First-principles data

Task: estimate the binary-encounter-Bethe (BEB) theory on G0W0 levels//ωB97X-D3(BJ) result for gaseous IrMe(CO)2 (name: dicarbonyl(methyl)iridium) (remark: not checked against measurements).
Answer: peak total electron-impact ionization cross section 16.3 Å² and electron energy at the peak of the ionization cross section 78 eV

Q: What does ωB97M-V/SMD//B3LYP-D4 give for the rupture of the B–O bond of B(OH)2-OSi(OH)3 (a molecular model of borosilicate glass) by the HF2⁻ anion in water (2 further explicit waters, etchant at 1 mol/L, associative path) (remark: this method missed its lab check)?
A: The electronic energy of the reactant complex relative to the separated reactants is -58.0 kJ/mol, the electronic energy of the first transition state relative to the separated reactants (B-F forms) is -31.0 kJ/mol, the electronic energy of the intermediate relative to the separated reactants (adduct) is -58.2 kJ/mol, the electronic energy of the second transition state relative to the separated reactants (B-O breaks and H transfer) is -32.6 kJ/mol and the electronic energy of the product complex relative to the separated reactants is -88.1 kJ/mol.

Task: estimate the r²SCAN result for phosphorus trapped by the aluminum vacancy in tetragonal titanium trialuminide in I4/mmm, tetragonal (the lowest of the inequivalent Al sites, P next to 4 Ti and 8 Al).
Answer: shortest P-Ti distance 2.52 Å, shortest P-Al distance 2.92 Å and distance of P from the nearest ideal Al site (a vacated one) 0.00 Å

Q: What does transition-state theory on RPBE with r2SCAN+rVV10's prefactor give for a lone Nb adatom on TiN(111) with O filling all the sites that the next N layer would occupy (remark: the same calculation in r2SCAN+rVV10 missed its lab check on barriers; an idealized termination)?
A: The rate per path of hopping in the easiest direction (25 °C) is 1.3e-13 s⁻¹, the rate per path of hopping in the easiest direction (100 °C) is 2e-08 s⁻¹, the rate per path of hopping in the easiest direction (250 °C) is 0.016 s⁻¹ and the rate per path of hopping in the easiest direction (400 °C) is 31 s⁻¹.

Q: What does RPBE//rev-vdW-DF2 give for atomic O on the (0001) facet of Ru precovered with 3.1 N,N′-dimethylacetamidinate ligands per square nanometre (1.59 nm² cell, Me-amd: N,N'-dimethylacetamidinate) (remark: the same calculation in rev-vdW-DF2 missed its lab check on clean surfaces)?
A: The formation energy (against H2O(g) and H2(g)) is -0.01 eV.

Q: What does harmonic transition-state theory on RPBE//rev-vdW-DF2 give for the reaction CH3CH2I* → CH3CHI* + H* on Ir(111) precovered with 3.1 acac per nm² (1.61 nm² cell, acac: acetylacetonate) (remark: the layer has a lower arrangement that the search missed; the layer rearranges into a higher form than its reference, and a lower one may exist; the search may have missed a lower arrangement of the layer)?
A: The log10 of the reaction probability per collision from the gas (300 °C, if the layer doesn't block it) is -34.9.

Q: What does ωB97M-V/SMD//B3LYP-D4 give for the aqueous-phase reaction of H2O with GeH2(GeH3)-GeH3 (Ge cluster model) that breaks the Ge-Ge bond (1 further explicit water, in pure water, direct path with no adduct) (remark: this method missed its lab check; a lower path may exist; ωB97M-V's barriers for Ge and SiGe are far above those from measured etch rates)?
A: The gas-phase electronic part of the Gibbs energy barrier at 25 °C is 175.4 kJ/mol, the continuum solvation part of the Gibbs energy barrier at 25 °C is -19.4 kJ/mol, the zero-point part of the Gibbs energy barrier at 25 °C is 1.2 kJ/mol, the thermal enthalpy part of the Gibbs energy barrier at 25 °C is -0.2 kJ/mol and the entropic (-TΔS) part of the Gibbs energy barrier at 25 °C is 34.4 kJ/mol.

Task: estimate the optB88-vdW on rev-vdW-DF2 geometries result for an ordered monolayer of the amine C10H6F17N (R-NH2 → RNH2*, R = 1H,1H,2H,2H-perfluorodecyl) on bare Au(111) surface (3.43 molecules per nm², 1 per cell) (remark: not checked against measurements; without the herringbone reconstruction).
Answer: reaction energy per molecule (from the uncoated surface and the gas, negative if favourable) -1.82 eV

Task: estimate the r2SCAN on r2SCAN+rVV10 geometries result for a C atom (bonded to H and 2 C, and to Si of the surface; C-C 1.48 Å, C-surface Si 1.93 Å) of adsorbed MgCp2 (with a ligand detached from its metal) on bare β-Si3N4(0001) (coverage 0.67 per nm²) (remark: the surface is metastable, as it has a lower form; partly dissociated, with a bond stretched by over 18%; at best metastable, as a reacted form is lower).
Answer: Bader charge of C (ground state) -0.59 e, Bader charge of C (with the core hole, counting its charge) -1.41 e and adsorbate's gain of Bader electrons with the core hole (which overstates the charge transfer) 0.23

Q: What does HSE give for a W atom occupying a Zr lattice site in monoclinic zirconium dioxide (charge 0, spin 1, about C1 symmetry, nucleus: O with 1 W at 2.12 Å and 3 Zr at 2.15 to 2.26 Å, 2.12 Å from the atom with the most spin)?
A: The isotropic ¹⁷O hyperfine coupling a is -0.27 MHz, the axial ¹⁷O hyperfine coupling b (A∥ = a + 2b) is -2.72 MHz, the quadrupole coupling eQVzz/h of ¹⁷O is -1.97 MHz, the field-gradient asymmetry η is 0.24, the net spin on the atom (in its Voronoi cell) is 0.058 electrons and the net p spin on the atom (in its PAW sphere) is 0.014 electrons.

Q: What does r2SCAN+rVV10 with PBEsol's Born charges and ε∞ give for perovskite SrHfO3 with 2 Na substituting for Sr and 1 O vacancy per 8 formula units (lowest arrangement found, stress-free, space group Pm, pseudocubic axes a ≤ b ≤ c, single domain at 0 K and fixed strain) (remark: not checked against measurements)?
A: The permittivity between fields of ±1 MV/cm (along c) is 25.5, the polarization induced by 1 MV/cm (along c) is 2.17 μC/cm² and the energy density stored at 1 MV/cm (along c) is 1.08 J/cm³.

Task: estimate the PBEsol ΔSCF on HSE06 geometries result for an O atom (bonded to 2 Si at 1.66 Å with an angle of 175°; 1.5 Å from the defect's centre; 2.6 Å into the amorphous Si4O5N2 from the interface) at an O vacancy with added F (charge -1; 2.1 Å into the amorphous Si4O5N2 from the interface) in a stack of Si4O5N2 on Si(001) (remark: atoms' shifts narrowly missed their lab check; one small model of the interface).
Answer: core-level O 1s binding-energy shift (relative to the same atom without the defect) -0.40 eV, initial-state part of the O 1s shift (relative to the same atom without the defect) -0.21 eV and final-state (screening) part of the O 1s shift (relative to the same atom without the defect) -0.19 eV

Task: estimate the CCSD(T)//ωB97X-D3(BJ) result for gas-phase ligand exchange between NiCl2 and Al(C2H5)3 to form Ni(C2H5)Cl and Al(C2H5)2Cl (remark: not checked against measurements; a large T1 diagnostic).
Answer: reaction enthalpy at 298 K -88.9 kJ/mol

Q: What does r²SCAN give for a Ga atom (bonded to 4 O; 3.66 Å from the defect) at an O vacancy (charge +2; the missing O was bonded to 2 Ga; nearest metals Ga at 2.5 Å, Ga at 2.9 Å, Ga at 3.2 Å, Ga at 3.4 Å and Ga at 3.6 Å) in a-Ga2O3 (remark: not checked against measurements; a learned potential made the glass; includes a lasting rearrangement of the glass; without the cell's charged background, about 0.2 eV higher per unit of positive charge; with the core hole its sign may differ)?
A: The initial-state Ga 1s binding-energy shift (relative to its element's mean in the defect-free film) is 0.16 eV and the initial-state Ga 1s binding-energy shift (relative to the same atom without the defect) is 0.17 eV.

Q: What does HSE06 on r2SCAN geometries give for a Zn atom (bonded to 5 O at 1.94 to 2.23 Å) in a-In-Zn-O (cation ratio In:Zn = 1:1) (defect-free, quenched sample 6) (remark: such values missed their lab check; a learned potential made the glass)?
A: The quadrupole coupling C_Q of ⁶⁷Zn is -18.2 MHz.

Task: estimate the HSE result for a S atom occupying an O lattice site in ordered Hf0.5Zr0.5O2 in Pc, monoclinic (on the O site with 2 Hf + 2 Zr neighbours at a mean 2.19 Å, net spin 0 μB at charge +4 and 1 μB at charge +3, in a metastable form at charge +3) (remark: it has rearranged away from the named sites; one charge is never the lowest (negative U); such energies were too low in their lab check).
Answer: vertical emission energy if radiative (electron capture at charge +4) 0.69 eV and vertical photoionization energy (electron release from charge +3) 5.55 eV

Task: estimate the transition-state theory on r2SCAN+rVV10 result for one NH3 molecule in a-SiOₓ (x = 1.5, Si44O66 model) (at one cell's bottleneck, in a ring of 10 Si and 4 O atoms, centred 1.7 Å from the nearest atom of the undisturbed glass, closest contact H to O 1.98 Å) (remark: not checked against measurements; the glass is a bond-switching model; may hold only below about 10^3 Pa; for the intact gas, which may also react with the glass; a lower path may be missing; uncertain by an order of magnitude or more; a real film may be far more permeable).
Answer: log10 of the permeability in mol/(m s Pa) (that cell's, dilute gas, 25 °C) -27.5

Q: What does rev-vdW-DF2 give for the band of the Si-O stretch of OH bonded to Si (mixed with the bend of OH bonded to Si; motion of the slab's own bonds; 5 modes per cell) at the reacting site before the step Y-O-H* + HfCl4 → Y-O-HfCl3* + HCl (earlier: YCp3 binds at O-H and loses Cp as CpH, then H2O replaces the grafted group's Cp with OH, releasing CpH (twice)) on OH-terminated α-cristobalite SiO2(101) with 4.9 single Si-OH groups per nm² (1.6 nm² cell) (remark: one OH had gained or lost an atom beforehand, which the equation doesn't show)?
A: The mean length of the stretching bonds is 1.645 Å.

Task: estimate the harmonic transition-state theory on r2SCAN+rVV10//rev-vdW-DF2 result for the reaction Mo(CH2CHCH2)Cp(CO)2* + H* → MoCp(CO)2* + CH3CHCH2* on Mo(110) precovered with 4.6 H per nm² (1.75 nm² cell) (remark: the same calculation in rev-vdW-DF2 missed its lab check on clean surfaces' barriers; a bond is so stretched that an adsorbate may be little more than its pieces; an adsorbed state may be short-lived; a lower path, on which other bonds change too, may exist; the barrier may be too low, as DFT didn't follow the whole path; DFT didn't follow the whole path; may be too fast, as any rise to the separated fragments isn't counted).
Answer: log10 of the forward rate constant in s⁻¹ (200 °C, per site at unit coverages) 0.6, log10 of the forward rate constant in s⁻¹ (300 °C, per site at unit coverages) 2.7 and log10 of the forward rate constant in s⁻¹ (400 °C, per site at unit coverages) 4.3

Q: What does HSE06 on r2SCAN geometries give for an O atom (bonded to 1 Ga and 3 Zn; 3.16 Å from the defect) at interstitial H (charge +1; as a hydroxyl; nearest metals Zn at 2.5 Å, Ga at 2.5 Å, Ga at 2.5 Å, Ga at 2.6 Å and Zn at 2.8 Å) in a-Ga-Zn-O (cation ratio Ga:Zn = 1:1) (remark: such values missed their lab check; a learned potential made the glass; includes a lasting rearrangement of the glass; the sign means little, as η is near 1)?
A: The quadrupole coupling C_Q of ¹⁷O is -3.47 MHz.

Task: estimate the LC-ωPBE-D3(BJ)/SMD//B3LYP-D4 result for the aqueous cleavage of the Si-Sb bond of SiH2(OH)-SbH2 (a cluster model of antimony-doped silicon) by HF with H3O⁺ (3 further explicit waters, etchant at 1 mol/L, its parts already together, an alternative to the lowest path found, associative path) (remark: this method missed its lab check).
Answer: Gibbs energy barrier at 25 °C (largest rise from the reactants or any minimum reached first) 90.6 kJ/mol

Q: What does r²SCAN give for interstitial H next to interstitial H in zinc-blende GaSb in F-43m (charge 0, C1 but nearly Cs symmetry, local vibrational mode: the 4th highest of 4, mainly a rattling of the whole H2 molecule)?
A: The isotope shift of the harmonic wavenumber (D in place of H at both of the defect's H) is -167.3 cm-1 and the harmonic H/D wavenumber ratio (D in place of H at both of the defect's H) is 1.405.

Task: estimate the optB88-vdW//rev-vdW-DF2 result for the elementary step SiH3CH3* → SiH2CH3* + H* on the Si termination of tetragonal MoSi2(112) at 8.1 nm⁻² Cl precoverage (1.24 nm² cell) (remark: the same calculation in rev-vdW-DF2 missed its lab check on clean surfaces' barriers; the surface itself rearranges; the layer has a lower arrangement that the search missed; the layer rearranges into a higher form than its reference, and a lower one may exist; may include a further rebuilding of the surface).
Answer: activation barrier from the adsorbed reactant 1.83 eV

Q: What does PBEsol on r2SCAN geometries give for Y migration by the vacancy mechanism in IrAl in Pm-3m (on Ir's site, paired with a vacancy of Ir) (remark: not checked against measurements; an upper bound; activation energies built on it missed their lab check)?
A: The migration barrier (in all three dimensions) is 4.17 eV and the top of the highest hop in which the guest moves (above the lowest guest-vacancy pair) is 1.42 eV.